r2SCAN predicts that NbNF2 (I4cm) has a bulk modulus of 20 GPa. r2SCAN gives LiAg4 (I4/m) a bulk modulus of 82 GPa. r2SCAN+U predicts that La2Cu2O5 (Pnma) has a bulk modulus of 134 GPa. r2SCAN+rVV10 predicts that stibioclaudetite (SbAsO3) has a bulk modulus of 24 GPa. r2SCAN predicts that Li6Y2Mg11 (R-3m) has a bulk modulus of 33 GPa. r2SCAN+U predicts that MgTiV2O8 (P-1) has a bulk modulus of 139 GPa. r2SCAN+U gives ZnCrRhO4 (P4_122) a bulk modulus of 200 GPa. r2SCAN gives IrZnIn2 (P4_2/mnm) a bulk modulus of 109 GPa. r2SCAN gives RbSnBi (C222_1) a bulk modulus of 12 GPa. r2SCAN predicts that KTaS2 (P6_3/mmc) has a bulk modulus of 83 GPa. r2SCAN+rVV10 gives NaInSe2 (R-3m) a bulk modulus of 46 GPa. r2SCAN predicts that MnFeSi2 (P2_1) has a bulk modulus of 194 GPa. r2SCAN+rVV10 predicts that Bi3SbS6 (P2_1) has a bulk modulus of 24 GPa. r2SCAN gives BaIr2BeB (I4mm) a bulk modulus of 96 GPa. r2SCAN gives HoCr6Ge4C (R-3m) a bulk modulus of 98 GPa. r2SCAN+rVV10 gives ZnGa2GeN4 (I-42m) a bulk modulus of 196 GPa.